First-principles data

Crystal & Space group & System & Functional & Remark & Result \\
\hline
L12 ThRh$_3$ & - & (111) face & r2SCAN+rVV10 & - & work function Φ 3.93 eV \\
intermetallic NpAu$_2$Cd$_2$ & C2/m, #12 & - & r2SCAN meta-GGA & - & formation enthalpy -0.39 eV atom⁻¹ \\
erbium nickel antimonide Er$_2$NiSb$_2$ & P$\bar{4}$m2, #115 & - & r2SCAN meta-GGA & 4f moments left out & net magnetization 0.00 μB per atom \\
H in Cu–2000 ppm Y at 300 °C & - & - & DFT (PBE) & - & hopping barrier 0.355 eV; E$_{bind}$ (trap) 0.215 eV \\
Nb3Co4As4 & Cmm2 & - & r2SCAN meta-GGA & - & maximum magnetic moment on an individual atom 0.59 μB \\
CsNiAs & Pnma & (100) surface & r2SCAN meta-GGA & - & work function Φ 2.35 eV \\
Sr$_3$Ge$_2$O$_7$ & I4/mmm, #139 & - & r2SCAN meta-GGA & - & formation enthalpy -2.58 eV atom⁻¹ \\
Er$_2$TeS$_2$ & Immm, #71 & - & r2SCAN+rVV10 & - & volume per atom 28.8 Å³/atom \\